First-principles data

SrPdSn4 (space group #63) by r²SCAN → shortest Pd–Sn bond length 2.68 Å, minimum Sn–Sn interatomic distance 3.10 Å, shortest Sr–Sn bond length 3.38 Å
Ca4In3Si (space group #25) by r²SCAN → shortest In–Si bond length 2.78 Å, minimum In–In interatomic distance 2.91 Å, shortest Ca–Si bond length 3.15 Å, shortest Ca–In bond length 3.24 Å
YZrSb (space group #129) by r2SCAN+rVV10 → minimum Zr–Zr interatomic distance 3.03 Å, shortest Zr–Sb bond length 3.04 Å, shortest Y–Sb bond length 3.13 Å
Rb3AgSe2 (space group #167) by r2SCAN+rVV10 → shortest Ag–Se bond length 2.45 Å, shortest Rb–Se bond length 3.44 Å
BaPd3Ag9 (space group #12) by r²SCAN → minimum Ag–Ag interatomic distance 2.72 Å, shortest Pd–Ag bond length 2.72 Å, shortest Ba–Ag bond length 3.35 Å
Mg3PtIn3 (space group #194) by r²SCAN → shortest Mg–Pt bond length 2.78 Å, shortest Pt–In bond length 2.83 Å
Li6MnV3(PO4)6 (space group #1) by r2SCAN+U → shortest P–O bond length 1.50 Å, shortest V–O bond length 1.82 Å, shortest Li–O bond length 1.92 Å, shortest Mn–O bond length 2.14 Å
V2FeNi (space group #123) by r²SCAN → shortest V–Fe bond length 2.53 Å, shortest V–Ni bond length 2.53 Å
Zr3Co2Si7 (space group #10) by r²SCAN → shortest Co–Si bond length 2.16 Å, minimum Si–Si interatomic distance 2.34 Å, shortest Zr–Si bond length 2.76 Å
ZrNbAlC (space group #187) by r²SCAN → shortest Nb–C bond length 2.21 Å, shortest Zr–C bond length 2.27 Å, shortest Nb–Al bond length 2.88 Å, shortest Zr–Al bond length 3.02 Å
Ca4Sb3 (space group #55) by r2SCAN+rVV10 → minimum Sb–Sb interatomic distance 2.89 Å, shortest Ca–Sb bond length 3.01 Å
C13H8AuN3S2 (space group #5) by r2SCAN+rVV10 → shortest C–H bond length 1.08 Å, shortest C–N bond length 1.17 Å, minimum C–C interatomic distance 1.38 Å, shortest C–S bond length 1.61 Å, shortest Au–C bond length 2.01 Å
HfMoAl (space group #38) by r²SCAN → minimum Mo–Mo interatomic distance 2.55 Å, minimum Al–Al interatomic distance 2.58 Å, shortest Mo–Al bond length 2.59 Å, shortest Hf–Al bond length 3.04 Å
Ba3Au4Al4 (space group #63) by r²SCAN → shortest Au–Al bond length 2.50 Å, shortest Ba–Au bond length 3.35 Å
Mn8Ru (space group #139) by r²SCAN → minimum Mn–Mn interatomic distance 2.64 Å, shortest Mn–Ru bond length 2.64 Å
ScTi2Ga4 (space group #139) by r²SCAN → minimum Ga–Ga interatomic distance 2.60 Å, shortest Ti–Ga bond length 2.73 Å, shortest Sc–Ga bond length 2.79 Å
Ag3Bi8S13 (space group #12) by r2SCAN+rVV10 → shortest Ag–S bond length 2.52 Å, shortest Bi–S bond length 2.61 Å
NaTl3Tc2O8 (space group #12) by r²SCAN → shortest Tc–O bond length 1.76 Å, shortest Na–O bond length 2.42 Å, shortest Tl–O bond length 2.51 Å
PrCoIrO6 (space group P312) by r2SCAN+U → shortest Co–O bond length 1.90 Å, shortest Ir–O bond length 1.93 Å, shortest Pr–O bond length 2.41 Å
V6NiSi (space group Pm-3) by r²SCAN → minimum V–V interatomic distance 2.31 Å, shortest V–Ni bond length 2.60 Å, shortest V–Si bond length 2.61 Å
Eu2Nb2O7 (space group #12) by r²SCAN → shortest Nb–O bond length 1.85 Å, shortest Eu–O bond length 2.38 Å
EuSi6 (space group Cmcm) by r²SCAN → minimum Si–Si interatomic distance 2.36 Å, shortest Eu–Si bond length 3.12 Å
Y3Cu3Al8 (space group #71) by r²SCAN → shortest Cu–Al bond length 2.46 Å, shortest Y–Cu bond length 3.08 Å, shortest Y–Al bond length 3.09 Å
K3Cu2MnBr9 (space group P-3m1) by r2SCAN+U+rVV10 → shortest Cu–Br bond length 2.54 Å, shortest Mn–Br bond length 2.60 Å, shortest K–Br bond length 3.60 Å
SrPb2Se3 (space group #71) by r2SCAN+rVV10 → shortest Pb–Se bond length 3.09 Å, shortest Sr–Se bond length 3.09 Å
C16H20O2S (space group P-1) by r2SCAN+rVV10 → shortest H–O bond length 0.97 Å, shortest C–H bond length 1.08 Å, minimum C–C interatomic distance 1.35 Å, shortest C–O bond length 1.42 Å, shortest C–S bond length 1.82 Å
La5Ni2Ge5 (space group #12) by r²SCAN → shortest Ni–Ge bond length 2.40 Å, minimum Ge–Ge interatomic distance 2.73 Å, shortest La–Ni bond length 3.05 Å, shortest La–Ge bond length 3.11 Å
NaBr·H2O (space group #51) by r2SCAN+rVV10 → shortest O–H bond length 0.98 Å, shortest Na–O bond length 2.34 Å, shortest H–Br bond length 2.37 Å
CaIr2GeSi (space group #107) by r²SCAN → shortest Ir–Si bond length 2.37 Å, shortest Ir–Ge bond length 2.47 Å, shortest Ca–Ge bond length 3.16 Å
BaPuO4(OH)·H2O (space group #2) by r2SCAN+U → shortest O–H bond length 0.97 Å, shortest Pu–O bond length 1.86 Å, shortest Ba–O bond length 2.65 Å
Zn2InO2(PO4) (space group #15) by r²SCAN → shortest P–O bond length 1.53 Å, shortest Zn–O bond length 1.95 Å, shortest In–O bond length 2.10 Å
CoNi3 (space group #25) by r²SCAN → shortest Co–Ni bond length 2.45 Å, minimum Ni–Ni interatomic distance 2.45 Å